Relaxed structures from a DFT study of Re on Si's site at the 90° Shockley partial in Si (Fd-3m)

They can include metastable forms and reference structures, such as a clean host or a free molecule. Learned potentials proposed many of the starting structures, and made any amorphous part.

The defect in the dipole's cell (ReSi575, net moment 1 μB), relaxed in r2SCAN:
576
Lattice="18.8433 -18.9121 -0.0004 21.0148 18.9121 -0.0003 0 0 15.3992" pbc="T T T"
Si 16.439 -13.003 0.047
Si 23.078 -12.986 0.044
Si 18.657 -12.21 0.039
Si 25.252 -12.149 0.034
Si 11.929 -9.859 0.035
Si 14.168 -9.056 0.001
Si 9.71 -5.786 0.05
Si 31.803 -2.831 0.047
Si 26.253 9.067 0.009
Si 28.492 9.867 0.045
Si 21.758 12.211 0.036
Si 17.338 13.007 0.023
Si 23.971 13.002 0.049
Si 20.995 -16.15 0.101
Si 16.52 -15.365 0.084
Si 7.477 -6.647 0.056
Si 9.701 -3.369 0.069
Si 5.069 -2.743 0.109
Si 35.314 2.74 0.092
Si 8.642 2.904 0.129
Si 30.688 3.361 0.072
Si 4.329 3.572 0.101
Si 30.708 5.784 0.054
Si 32.939 6.649 0.053
Si 17.24 15.361 0.077
Si 23.873 15.362 0.09
Si 19.414 16.165 0.083
Si 37.861 -0.4 0.151
Si 2.475 0.406 0.195
Si 35.552 0.376 0.181
Si 4.734 -0.388 0.263
Si 31.274 -0.56 0.452
Si 9.086 0.624 0.534
Si 11.36 0.631 1.422
Si 29.053 -0.602 1.491
Si 15.753 -0.398 1.692
Si 24.657 0.416 1.742
Si 30.742 -6.772 1.849
Si 26.377 -5.919 1.842
Si 26.447 -3.582 1.81
Si 13.156 -3.475 1.825
Si 19.917 -3.543 1.828
Si 28.659 -2.892 1.786
Si 15.459 -2.744 1.82
Si 22.156 -2.736 1.819
Si 22.409 -0.385 1.779
Si 18.02 0.388 1.756
Si 18.285 2.737 1.815
Si 24.959 2.76 1.846
Si 11.772 2.915 1.782
Si 20.519 3.544 1.834
Si 13.988 3.601 1.8
Si 14.048 5.943 1.836
Si 15.293 -9.845 1.931
Si 21.946 -9.845 1.917
Si 28.521 -9.787 1.86
Si 17.526 -9.058 1.918
Si 24.142 -9.035 1.906
Si 17.566 -6.694 1.876
Si 24.172 -6.691 1.866
Si 32.917 -5.956 1.926
Si 13.091 -5.857 1.881
Si 19.801 -5.902 1.867
Si 27.251 3.509 1.877
Si 20.63 5.902 1.867
Si 27.327 5.882 1.906
Si 16.254 6.711 1.85
Si 22.86 6.702 1.883
Si 9.682 6.807 1.857
Si 16.275 9.06 1.876
Si 22.899 9.065 1.918
Si 11.904 9.822 1.857
Si 18.476 9.853 1.905
Si 25.128 9.856 1.936
Si 18.439 12.208 1.942
Si 17.667 -16.148 2.018
Si 19.869 -15.354 2.016
Si 13.082 -13.025 1.986
Si 19.774 -12.998 1.97
Si 15.309 -12.216 1.969
Si 21.974 -12.2 1.962
Si 10.816 -9.031 1.963
Si 10.832 -6.623 1.962
Si 6.321 -5.879 1.985
Si 32.863 -3.618 1.973
Si 6.249 -3.507 2.021
Si 34.998 -2.756 2.02
Si 8.471 -2.645 2.03
Si 31.94 2.656 2.037
Si 5.428 2.773 2.038
Si 34.161 3.515 2.018
Si 7.559 3.666 2.041
Si 7.503 5.999 1.966
Si 29.592 6.624 1.972
Si 29.611 9.032 1.965
Si 25.109 12.225 1.968
Si 20.636 13.006 1.959
Si 20.532 15.363 2.002
Si 22.728 16.156 2.017
Si 1.373 -0.4 2.093
Si 38.96 0.401 2.076
Si 34.59 -0.415 2.189
Si 5.799 0.426 2.212
Si 8.082 -0.307 2.393
Si 32.309 0.318 2.355
Si 12.378 -0.303 3.418
Si 28.056 0.318 3.492
Si 25.764 -0.392 3.626
Si 14.674 0.406 3.591
Si 29.659 -3.736 3.735
Si 25.439 -2.736 3.729
Si 12.032 -2.646 3.741
Si 19.09 -0.402 3.697
Si 21.344 0.407 3.711
Si 14.995 2.752 3.717
Si 17.219 3.535 3.739
Si 10.768 3.762 3.733
Si 18.637 -9.845 3.849
Si 25.224 -9.821 3.836
Si 20.853 -9.05 3.838
Si 27.422 -9.043 3.789
Si 14.204 -6.671 3.811
Si 20.891 -6.691 3.798
Si 27.431 -6.723 3.771
Si 29.649 -6.041 3.768
Si 16.46 -5.905 3.797
Si 23.107 -5.885 3.788
Si 16.563 -3.541 3.752
Si 23.217 -3.528 3.751
Si 18.828 -2.754 3.751
Si 28.391 2.664 3.776
Si 21.604 2.759 3.759
Si 23.86 3.555 3.772
Si 17.322 5.891 3.768
Si 23.965 5.917 3.806
Si 10.775 6.068 3.77
Si 12.994 6.747 3.768
Si 19.537 6.693 3.792
Si 26.215 6.694 3.827
Si 12.999 9.07 3.785
Si 19.573 9.051 3.823
Si 15.199 9.834 3.81
Si 21.785 9.852 3.843
Si 15.173 12.167 3.839
Si 16.536 -15.356 3.944
Si 16.446 -12.996 3.901
Si 23.073 -12.991 3.895
Si 18.662 -12.206 3.892
Si 25.247 -12.156 3.885
Si 11.931 -9.856 3.888
Si 14.17 -9.053 3.853
Si 7.479 -6.651 3.903
Si 9.711 -5.788 3.899
Si 9.701 -3.37 3.919
Si 31.788 -2.874 3.927
Si 30.723 3.372 3.948
Si 30.714 5.79 3.91
Si 32.945 6.656 3.909
Si 26.252 9.07 3.859
Si 28.495 9.861 3.887
Si 21.756 12.213 3.877
Si 17.348 12.995 3.875
Si 23.97 13.004 3.895
Si 17.254 15.346 3.929
Si 23.873 15.365 3.934
Si 19.425 16.16 3.938
Si 20.984 -16.153 3.952
Si 5.068 -2.741 3.954
Si 37.932 -0.397 4.029
Si 2.447 0.401 4.033
Si 35.338 2.752 3.96
Si 8.641 2.902 3.978
Si 4.322 3.567 3.952
Si 4.716 -0.388 4.104
Si 35.676 0.398 4.087
Si 31.345 -0.605 4.406
Si 9.087 0.623 4.383
Si 29.092 -0.606 5.344
Si 11.359 0.63 5.272
Si 15.749 -0.396 5.545
Si 28.663 -2.89 5.644
Si 22.441 -0.386 5.626
Si 18.013 0.394 5.613
Si 24.711 0.407 5.582
Si 11.771 2.913 5.633
Si 28.519 -9.793 5.712
Si 30.738 -6.773 5.707
Si 17.566 -6.695 5.728
Si 24.172 -6.69 5.718
Si 13.091 -5.857 5.732
Si 19.801 -5.902 5.72
Si 26.378 -5.918 5.694
Si 26.449 -3.579 5.661
Si 13.157 -3.475 5.675
Si 19.915 -3.542 5.682
Si 15.459 -2.743 5.671
Si 22.154 -2.734 5.675
Si 18.284 2.744 5.667
Si 24.97 2.756 5.686
Si 20.521 3.548 5.686
Si 27.26 3.5 5.695
Si 13.986 3.598 5.651
Si 14.048 5.938 5.688
Si 20.627 5.907 5.717
Si 27.331 5.876 5.742
Si 16.26 6.689 5.698
Si 22.858 6.704 5.733
Si 9.681 6.802 5.708
Si 16.289 9.027 5.722
Si 11.901 9.82 5.712
Si 13.083 -13.033 5.84
Si 19.774 -12.999 5.824
Si 15.309 -12.22 5.823
Si 21.973 -12.2 5.815
Si 15.293 -9.847 5.783
Si 21.945 -9.845 5.769
Si 17.526 -9.06 5.771
Si 10.816 -9.03 5.814
Si 24.142 -9.035 5.757
Si 10.832 -6.623 5.813
Si 32.93 -6.003 5.773
Si 6.318 -5.878 5.83
Si 32.879 -3.677 5.814
Si 7.501 5.996 5.817
Si 29.59 6.632 5.817
Si 29.609 9.037 5.813
Si 22.896 9.067 5.767
Si 18.484 9.839 5.752
Si 25.126 9.855 5.786
Si 18.456 12.19 5.786
Si 25.106 12.226 5.817
Si 20.647 13 5.808
Si 17.666 -16.152 5.883
Si 19.868 -15.355 5.874
Si 6.245 -3.506 5.868
Si 35.004 -2.779 5.864
Si 8.468 -2.645 5.879
Si 31.948 2.638 5.927
Si 5.427 2.772 5.886
Si 34.165 3.503 5.886
Si 7.558 3.664 5.889
Si 20.55 15.357 5.85
Si 22.74 16.155 5.868
Si 1.391 -0.4 5.962
Si 34.642 -0.433 6.042
Si 38.988 0.401 5.962
Si 5.791 0.424 6.055
Si 8.076 -0.307 6.238
Si 32.384 0.301 6.284
Si 12.374 -0.303 7.269
Si 28.115 0.342 7.367
Si 14.669 0.406 7.442
Si 19.1 -0.4 7.544
Si 25.811 -0.388 7.483
Si 27.425 -9.041 7.641
Si 20.895 -6.691 7.65
Si 27.435 -6.719 7.623
Si 29.649 -6.027 7.628
Si 16.459 -5.906 7.648
Si 23.112 -5.881 7.64
Si 29.667 -3.713 7.597
Si 16.563 -3.541 7.603
Si 23.226 -3.523 7.603
Si 18.828 -2.752 7.604
Si 25.451 -2.728 7.582
Si 12.03 -2.646 7.59
Si 21.362 0.406 7.555
Si 28.392 2.686 7.605
Si 14.994 2.75 7.568
Si 21.613 2.759 7.609
Si 17.217 3.538 7.594
Si 23.874 3.551 7.618
Si 10.766 3.76 7.584
Si 17.321 5.894 7.629
Si 10.773 6.066 7.622
Si 12.992 6.745 7.619
Si 19.536 6.695 7.645
Si 12.999 9.067 7.637
Si 23.077 -12.989 7.745
Si 18.656 -12.213 7.745
Si 25.251 -12.153 7.736
Si 11.93 -9.861 7.738
Si 18.635 -9.851 7.701
Si 25.228 -9.818 7.687
Si 14.167 -9.057 7.704
Si 20.852 -9.051 7.69
Si 14.203 -6.673 7.662
Si 9.708 -5.785 7.747
Si 23.966 5.914 7.653
Si 26.218 6.681 7.672
Si 19.573 9.052 7.679
Si 26.252 9.063 7.707
Si 15.213 9.795 7.651
Si 21.786 9.851 7.695
Si 28.489 9.871 7.729
Si 15.202 12.114 7.67
Si 21.757 12.211 7.732
Si 17.365 12.969 7.715
Si 23.971 13.003 7.747
Si 20.995 -16.152 7.803
Si 16.514 -15.374 7.806
Si 16.438 -13.012 7.755
Si 7.474 -6.644 7.75
Si 9.699 -3.367 7.768
Si 31.829 -2.944 7.757
Si 5.069 -2.744 7.807
Si 35.312 2.711 7.834
Si 8.639 2.901 7.828
Si 30.704 3.371 7.828
Si 4.33 3.57 7.802
Si 30.71 5.792 7.75
Si 32.939 6.645 7.76
Si 17.289 15.315 7.755
Si 23.874 15.362 7.789
Si 19.445 16.153 7.783
Si 37.918 -0.409 7.9
Si 2.469 0.403 7.892
Si 4.73 -0.389 7.96
Si 35.642 0.353 7.987
Si 9.082 0.622 8.232
Si 31.513 -0.678 8.34
Si 11.355 0.629 9.122
Si 29.251 -0.534 9.207
Si 15.749 -0.396 9.391
Si 24.728 0.408 9.426
Si 26.399 -5.894 9.545
Si 26.481 -3.55 9.51
Si 13.155 -3.473 9.524
Si 19.918 -3.545 9.532
Si 28.691 -2.814 9.507
Si 15.457 -2.742 9.52
Si 22.161 -2.735 9.526
Si 22.449 -0.387 9.476
Si 18.014 0.393 9.457
Si 18.285 2.743 9.516
Si 24.98 2.755 9.541
Si 11.77 2.912 9.482
Si 20.521 3.549 9.533
Si 27.28 3.484 9.546
Si 13.986 3.597 9.5
Si 14.049 5.937 9.538
Si 15.277 -9.874 9.632
Si 21.954 -9.838 9.619
Si 28.52 -9.791 9.564
Si 17.513 -9.075 9.62
Si 24.152 -9.022 9.608
Si 30.744 -6.773 9.559
Si 17.561 -6.705 9.578
Si 24.189 -6.675 9.569
Si 32.961 -6.091 9.601
Si 13.09 -5.855 9.58
Si 19.798 -5.906 9.57
Si 32.95 -3.8 9.608
Si 20.628 5.907 9.567
Si 27.329 5.869 9.598
Si 16.257 6.7 9.56
Si 22.86 6.703 9.581
Si 29.575 6.659 9.637
Si 9.681 6.804 9.559
Si 16.283 9.043 9.594
Si 22.897 9.066 9.617
Si 11.898 9.82 9.563
Si 18.482 9.843 9.61
Si 25.127 9.854 9.634
Si 18.452 12.194 9.649
Si 17.681 -16.154 9.726
Si 19.879 -15.352 9.721
Si 19.78 -12.996 9.673
Si 15.277 -12.26 9.671
Si 21.979 -12.194 9.664
Si 10.816 -9.024 9.659
Si 10.831 -6.618 9.661
Si 6.319 -5.88 9.683
Si 6.246 -3.508 9.721
Si 35.059 -2.852 9.695
Si 8.468 -2.645 9.73
Si 5.43 2.772 9.738
Si 34.052 3.386 9.744
Si 7.559 3.665 9.741
Si 34.057 5.803 9.684
Si 7.503 5.998 9.668
Si 29.604 9.059 9.656
Si 25.107 12.224 9.668
Si 20.646 12.997 9.663
Si 20.544 15.352 9.709
Si 22.736 16.153 9.723
Si 1.401 -0.401 9.812
Si 39.003 0.398 9.81
Si 31.791 2.487 9.808
Si 5.797 0.425 9.91
Si 34.628 -0.541 9.953
Si 8.08 -0.308 10.092
Si 32.316 -0.459 10.557
Si 12.375 -0.303 11.118
Si 25.826 -0.399 11.321
Si 28.167 0.337 11.274
Si 14.671 0.405 11.291
Si 29.792 -3.583 11.416
Si 18.826 -2.753 11.45
Si 25.471 -2.735 11.439
Si 31.962 -2.726 11.395
Si 12.03 -2.646 11.441
Si 19.094 -0.401 11.388
Si 21.352 0.408 11.393
Si 14.994 2.75 11.418
Si 17.218 3.537 11.444
Si 10.768 3.761 11.434
Si 18.636 -9.85 11.548
Si 25.248 -9.793 11.536
Si 20.854 -9.049 11.538
Si 27.448 -8.999 11.489
Si 14.203 -6.671 11.509
Si 20.897 -6.689 11.498
Si 27.484 -6.663 11.469
Si 16.458 -5.906 11.496
Si 23.116 -5.879 11.489
Si 29.701 -5.926 11.466
Si 16.562 -3.541 11.45
Si 23.234 -3.523 11.455
Si 28.367 2.703 11.516
Si 21.61 2.759 11.454
Si 23.869 3.552 11.466
Si 17.322 5.893 11.482
Si 23.965 5.915 11.503
Si 10.776 6.067 11.471
Si 12.995 6.744 11.468
Si 19.537 6.695 11.496
Si 26.217 6.685 11.523
Si 13.001 9.065 11.485
Si 19.573 9.052 11.533
Si 15.203 9.826 11.53
Si 21.786 9.85 11.547
Si 16.524 -15.372 11.637
Si 16.438 -13.012 11.598
Si 23.086 -12.978 11.595
Si 18.656 -12.212 11.59
Si 25.261 -12.135 11.586
Si 11.932 -9.848 11.583
Si 14.17 -9.054 11.55
Si 7.476 -6.647 11.604
Si 9.709 -5.786 11.599
Si 9.699 -3.368 11.619
Si 35.331 2.7 11.639
Si 30.664 3.522 11.63
Si 30.697 5.906 11.591
Si 32.956 6.661 11.598
Si 26.252 9.065 11.556
Si 28.49 9.866 11.587
Si 15.18 12.157 11.568
Si 21.757 12.209 11.585
Si 17.359 12.972 11.588
Si 23.971 13.001 11.598
Si 17.269 15.315 11.641
Si 23.873 15.361 11.641
Si 19.432 16.151 11.642
Si 21 -16.148 11.653
Si 5.068 -2.744 11.659
Si 2.47 0.405 11.745
Re 30.737 1.034 11.706
Si 8.641 2.901 11.678
Si 4.335 3.577 11.653
Si 4.73 -0.389 11.812
Si 37.95 -0.407 11.751
Si 35.687 0.352 11.81
Si 9.087 0.622 12.083
Si 11.359 0.629 12.973
Si 15.749 -0.396 13.241
Si 29.16 -0.425 13.217
Si 28.781 -2.759 13.34
Si 22.439 -0.387 13.305
Si 18.014 0.392 13.305
Si 24.711 0.409 13.262
Si 11.771 2.912 13.333
Si 28.526 -9.781 13.408
Si 30.743 -6.755 13.389
Si 17.563 -6.699 13.425
Si 24.203 -6.662 13.415
Si 13.09 -5.857 13.429
Si 19.799 -5.904 13.416
Si 26.417 -5.868 13.391
Si 32.899 -5.903 13.449
Si 13.155 -3.474 13.373
Si 19.915 -3.544 13.377
Si 26.548 -3.517 13.359
Si 32.846 -3.541 13.444
Si 15.458 -2.743 13.369
Si 22.155 -2.735 13.37
Si 18.286 2.741 13.365
Si 24.961 2.757 13.391
Si 20.522 3.547 13.382
Si 27.247 3.504 13.439
Si 13.987 3.597 13.351
Si 14.049 5.937 13.389
Si 20.629 5.906 13.418
Si 16.257 6.699 13.412
Si 22.86 6.702 13.433
Si 9.684 6.812 13.405
Si 16.282 9.042 13.449
Si 11.906 9.835 13.4
Si 13.064 -13.058 13.53
Si 19.78 -12.993 13.52
Si 15.295 -12.235 13.515
Si 21.98 -12.19 13.512
Si 15.285 -9.857 13.48
Si 21.958 -9.832 13.466
Si 17.52 -9.066 13.467
Si 10.816 -9.028 13.512
Si 24.158 -9.012 13.455
Si 10.832 -6.62 13.511
Si 6.32 -5.881 13.535
Si 31.868 2.666 13.524
Si 34.136 3.465 13.538
Si 27.323 5.88 13.45
Si 7.506 6.002 13.516
Si 29.576 6.649 13.537
Si 22.898 9.065 13.469
Si 29.605 9.052 13.518
Si 18.481 9.842 13.465
Si 25.128 9.853 13.485
Si 18.451 12.193 13.509
Si 25.108 12.223 13.518
Si 20.644 12.999 13.516
Si 17.675 -16.15 13.57
Si 19.875 -15.35 13.567
Si 6.247 -3.508 13.572
Si 34.999 -2.753 13.551
Si 8.469 -2.645 13.581
Si 31.981 0.258 13.636
Si 5.433 2.775 13.588
Si 7.562 3.669 13.59
Si 20.54 15.354 13.561
Si 22.734 16.153 13.574
Si 1.404 -0.4 13.668
Si 34.435 -0.437 13.655
Si 39.008 0.404 13.664
Si 5.8 0.427 13.76
Si 8.082 -0.307 13.942
Si 12.377 -0.303 14.968
Si 14.673 0.405 15.142
Si 27.968 0.359 15.093
Si 19.098 -0.404 15.234
Si 25.715 -0.385 15.202
Si 21.357 0.406 15.241
Si 27.428 -9.033 15.336
Si 20.895 -6.69 15.345
Si 27.441 -6.71 15.318
Si 29.658 -6.027 15.312
Si 16.458 -5.906 15.345
Si 23.112 -5.882 15.334
Si 29.684 -3.719 15.281
Si 16.562 -3.542 15.3
Si 23.23 -3.528 15.294
Si 18.827 -2.754 15.298
Si 25.457 -2.734 15.27
Si 12.032 -2.646 15.291
Si 14.995 2.75 15.268
Si 21.606 2.758 15.306
Si 17.219 3.534 15.293
Si 23.861 3.551 15.321
Si 10.769 3.765 15.283
Si 17.323 5.89 15.33
Si 10.776 6.072 15.319
Si 19.538 6.692 15.347
Si 12.995 6.753 15.314
Si 12.999 9.077 15.328
Si 18.636 -9.848 15.397
Si 25.231 -9.813 15.384
Si 20.854 -9.05 15.386
Si 14.202 -6.673 15.359
Si 28.355 2.681 15.357
Si 23.966 5.914 15.354
Si 26.216 6.689 15.38
Si 19.574 9.05 15.384
Si 15.189 9.868 15.356
Si 21.786 9.85 15.397
Si 15.152 12.215 15.377
